{"compound": "HgIn₄SeTe₂", "space_group": "P2/m, monoclinic", "method": "DFT-r2SCAN", "Te–neighbour distance averaged over the 6 closest atoms [Å]": 3.133}